Calculations on hexagonal TaPbSe2 in P-6m2 (+2.25% shear strain between [0001] and [1-100]) with GGA-PBE yield a mean nearest-neighbour distance of 2.729 Å, a shortest Se–neighbor distance in the first coordination shell of 2.608 Å and a longest Se–neighbour distance in the first coordination sphere of 2.610 Å.